First-principles data

a-InGaZnO4 model prepared by cooling at 270 K/ps, O atom (bonded to 2 In, 1 Ga and 1 Zn; to 2 In and 1 Ga without the defect; 2.91 Å from the defect) at interstitial H (charge +1; as a hydroxyl; nearest metals Zn at 2.6 Å, In at 2.6 Å, In at 2.7 Å, Zn at 2.9 Å and Ga at 3.2 Å)
functional: r²SCAN
remark: not checked against measurements; a learned potential made the glass; includes a lasting rearrangement of the glass; without the cell's charged background, about 0.2 eV higher per unit of positive charge; with the core hole its sign may differ
O 1s binding energy shift in the initial-state approximation, relative to the O mean in the pristine film: 0.77 eV
defect-induced initial-state shift in the O 1s binding energy of the same atom: 0.52 eV

amorphous indium zinc oxide with an atomic In:Zn ratio of 1:3, O atom (bonded to 1 In and 3 Zn; 2.69 Å from the defect) at an O vacancy (charge +2; the missing O was bonded to 1 In and 3 Zn; nearest metals Zn at 2.3 Å, Zn at 2.3 Å, Zn at 2.5 Å, In at 2.5 Å and Zn at 3.1 Å)
functional: r²SCAN
remark: not checked against measurements; a learned potential made the glass; includes a lasting rearrangement of the glass; without the cell's charged background, about 0.2 eV higher per unit of positive charge; with the core hole its sign may differ
O 1s binding energy shift in the initial-state approximation, relative to the O mean in the pristine film: 0.43 eV
defect-induced initial-state shift in the O 1s binding energy of the same atom: 0.45 eV

amorphous oxide with a metal composition of In:Ga:Zn = 1:1:2, O atom (bonded to 2 In and 1 Zn; 3.43 Å from the defect) at an O vacancy holding two H (charge +2; as one H on metal and a hydroxyl; the missing O was bonded to 2 In and 2 Zn; nearest metals Zn at 1.9 Å, In at 2.2 Å, In at 2.5 Å, Zn at 2.6 Å and Ga at 3.3 Å)
functional: r²SCAN
remark: not checked against measurements; a learned potential made the glass; without the cell's charged background, about 0.2 eV higher per unit of positive charge; with the core hole its sign may differ
O 1s binding energy shift in the initial-state approximation, relative to the O mean in the pristine film: -0.18 eV
defect-induced initial-state shift in the O 1s binding energy of the same atom: 0.08 eV

amorphous oxide with a metal composition of In:Ga:Zn = 2:1:3, O atom (bonded to 2 In and 2 Zn; 3.60 Å from the defect) at an O vacancy (charge +2; the missing O was bonded to 3 In and 1 Zn; nearest metals Zn at 2.1 Å, In at 2.2 Å, In at 2.4 Å, In at 2.6 Å and In at 3.5 Å)
functional: r²SCAN
remark: not checked against measurements; a learned potential made the glass; includes a lasting rearrangement of the glass; without the cell's charged background, about 0.2 eV higher per unit of positive charge; with the core hole its sign may differ
O 1s binding energy shift in the initial-state approximation, relative to the O mean in the pristine film: -0.02 eV
defect-induced initial-state shift in the O 1s binding energy of the same atom: -0.24 eV

amorphous Ga-Zn oxide (Ga:Zn = 1:2), O atom (bonded to 2 Ga and 1 Zn; 3.16 Å from the defect) at an O vacancy holding one H (charge +1; as H on metal; the missing O was bonded to 1 Ga and 3 Zn; nearest metals Ga at 1.8 Å, Zn at 2.0 Å, Zn at 2.3 Å, Zn at 3.1 Å and Ga at 3.4 Å)
functional: r²SCAN
remark: not checked against measurements; a learned potential made the glass; includes a lasting rearrangement of the glass; without the cell's charged background, about 0.2 eV higher per unit of positive charge; with the core hole its sign may differ
O 1s binding energy shift in the initial-state approximation, relative to the O mean in the pristine film: 0.23 eV
defect-induced initial-state shift in the O 1s binding energy of the same atom: 0.25 eV

amorphous In-Ga-Zn oxide (In:Ga:Zn = 3:2:1), O atom (bonded to 1 In and 2 Ga; 2.59 Å from the defect) at an O vacancy (charge 0; the missing O was bonded to 3 In and 1 Ga; nearest metals In at 1.9 Å, In at 2.1 Å, In at 2.4 Å, Ga at 2.4 Å and Ga at 3.7 Å)
functional: r²SCAN
remark: not checked against measurements; a learned potential made the glass; it may ionize in a larger cell; with the core hole its sign may differ
O 1s binding energy shift in the initial-state approximation, relative to the O mean in the pristine film: -0.35 eV
defect-induced initial-state shift in the O 1s binding energy of the same atom: -0.30 eV

amorphous In-Ga oxide (In:Ga = 1:1), O atom (bonded to 1 In and 2 Ga; 3.72 Å from the defect) at interstitial H (charge -1; as a hydroxyl; nearest metals Ga at 2.4 Å, Ga at 2.6 Å, Ga at 2.6 Å, In at 2.7 Å and In at 3.4 Å)
functional: r²SCAN
remark: not checked against measurements; a learned potential made the glass; metals trap two of the electrons, and in HSE06 such forms are almost never as stable as charge +1; without the cell's charged background, about 0.2 eV higher per unit of positive charge; with the core hole its sign may differ
O 1s binding energy shift in the initial-state approximation, relative to the O mean in the pristine film: -0.02 eV
defect-induced initial-state shift in the O 1s binding energy of the same atom: 0.15 eV

amorphous indium zinc oxide with an atomic In:Zn ratio of 5:1, O atom (bonded to 4 In; 3.25 Å from the defect) at interstitial H (charge -1; as a hydroxyl; nearest metals Zn at 2.5 Å, Zn at 2.7 Å, In at 2.8 Å, In at 2.8 Å and In at 2.9 Å)
functional: r²SCAN
remark: not checked against measurements; a learned potential made the glass; it may ionize in a larger cell; metals trap two of the electrons, and in HSE06 such forms are almost never as stable as charge +1; without the cell's charged background, about 0.2 eV higher per unit of positive charge; with the core hole its sign may differ
O 1s binding energy shift in the initial-state approximation, relative to the O mean in the pristine film: 0.48 eV
defect-induced initial-state shift in the O 1s binding energy of the same atom: 0.00 eV

amorphous indium gallium oxide with an atomic In:Ga ratio of 3:1, O atom (bonded to 3 In and 1 Ga; 3.63 Å from the defect) at an O vacancy (charge 0; the missing O was bonded to 2 In and 2 Ga; nearest metals Ga at 1.5 Å, Ga at 1.7 Å, In at 2.5 Å, In at 2.7 Å and In at 3.6 Å)
functional: r²SCAN
remark: not checked against measurements; a learned potential made the glass; with the core hole its sign may differ
O 1s binding energy shift in the initial-state approximation, relative to the O mean in the pristine film: -0.10 eV
defect-induced initial-state shift in the O 1s binding energy of the same atom: -0.03 eV

amorphous In-Zn oxide (In:Zn = 1:1), O atom (bonded to 4 In; 3.09 Å from the defect) at interstitial H (charge -1; as a hydroxyl; nearest metals In at 2.6 Å, In at 2.7 Å, In at 3.2 Å, In at 3.2 Å and In at 3.4 Å)
functional: r²SCAN
remark: not checked against measurements; a learned potential made the glass; it may ionize in a larger cell; metals trap two of the electrons, and in HSE06 such forms are almost never as stable as charge +1; without the cell's charged background, about 0.2 eV higher per unit of positive charge; with the core hole its sign may differ
O 1s binding energy shift in the initial-state approximation, relative to the O mean in the pristine film: -0.23 eV
defect-induced initial-state shift in the O 1s binding energy of the same atom: -0.30 eV

amorphous indium zinc oxide with an atomic In:Zn ratio of 2:1, O atom (bonded to 3 In and 1 Zn; 2.87 Å from the defect) at interstitial H (charge -1; as H on metal; nearest metals Zn at 1.7 Å, In at 2.1 Å, In at 2.2 Å, In at 3.0 Å and In at 3.0 Å)
functional: r²SCAN
remark: not checked against measurements; a learned potential made the glass; usually not the lowest form at this charge; without the cell's charged background, about 0.2 eV higher per unit of positive charge; with the core hole its sign may differ
O 1s binding energy shift in the initial-state approximation, relative to the O mean in the pristine film: 0.48 eV
defect-induced initial-state shift in the O 1s binding energy of the same atom: -0.01 eV

amorphous In-Ga-Zn oxide (In:Ga:Zn = 2:1:2), O atom (bonded to 3 In and 1 Zn; 3.06 Å from the defect) at an O vacancy holding one H (charge +1; as H on metal; the missing O was bonded to 2 In and 1 Zn; nearest metals In at 2.0 Å, Zn at 2.1 Å, In at 2.1 Å, Zn at 2.9 Å and Ga at 3.6 Å)
functional: r²SCAN
remark: not checked against measurements; a learned potential made the glass; without the cell's charged background, about 0.2 eV higher per unit of positive charge; with the core hole its sign may differ
O 1s binding energy shift in the initial-state approximation, relative to the O mean in the pristine film: 0.33 eV
defect-induced initial-state shift in the O 1s binding energy of the same atom: 0.29 eV